Compound & Space group & Method & Result \\
\hline
AgCrO$_{2}$ & P2/c & r²SCAN+U & largest sphere-integrated spin magnetic moment 2.44 μB \\
tetragonal BiMoNaO$_8$Re & I$\bar{4}$, tetragonal & r²SCAN+U & computed E$_{g}$ (direct) 0.80 eV; computed band-gap energy (incl. SOC) 0.44 eV \\
C$_{7}$H$_{12}$N$_{2}$O$_{6}$ & P2$_{1}$ & r²SCAN+rVV10 & V/N 8.7 Å³/atom \\
MgCdGe2P4 & I-4 & HSE06 & computed E$_{g}$ (direct) 2.18 eV; computed band-gap energy (incl. SOC) 2.17 eV \\
Ti$_{5}$NiRh$_{4}$ & P4/mmm & r2SCAN & resistivity × MFP, worst axis 19.9 ×10⁻¹⁶ Ω m² \\
Cs$_{3}$Ce$_{2}$PuTe$_{6}$ & C2/m & r²SCAN+rVV10 & valence-band separation E$_{v1}$ − E$_{v2}$ within the VBM spin channel 0.00 eV; energy distance to the opposite-spin VBM 0.83 eV \\
Nb6MoRu5 & Immm & r2SCAN & N(E$_{F}$) 0.88 per eV per atom \\
YWN$_{3}$ & P2$_{1}$/m & r2SCAN & single-crystal elastic constant C46 22.7 GPa \\
Ti$_{3}$Zn$_{2}$Sn & Cmmm & r2SCAN & largest sphere-integrated spin magnetic moment 1.02 μB \\
Ba$_{2}$RhGa$_{7}$ & P-4m2 & r2SCAN & reflectance at a wavelength of 450 nm 53 %; reflectance at a wavelength of 550 nm 61 %; reflectance at a wavelength of 633 nm 63 %; reflectance at a wavelength of 650 nm 63 % \\
TaNiSe$_{3}$ & Ama2 & r²SCAN+rVV10 & N(E$_{F}$) 0.49 per eV per atom \\
tetragonal Rb2PdI2Br4 & I4/mmm & r²SCAN+rVV10 & B/G 2.89; speed of sound (longitudinal) 2.44 km/s; transverse elastic wave velocity v$_{t}$ 1.19 km/s; average elastic wave velocity v$_{m}$ 1.33 km/s; θ$_{Debye}$ 123 K; minimum lattice thermal conductivity 0.26 W m-1 K-1 \\